Simulation summary

binary-encounter-Bethe (BEB) theory on Hartree-Fock orbitals with an ωB97M-V threshold gives gaseous Ga(OH)2 (name: dihydroxogallium) (remark: not checked against measurements) a total electron ionization (EI) cross-section maximum of 6.36 Å² and an electron energy at the ionization cross section maximum of 92 eV.